Compound  Space group  Case  Method  Calculated energy band gap [eV]
O7 Y2 Zr2  Fd-3m, cubic  -2.4% biaxial strain parallel to (001)  DFT (PBEsol)  2.54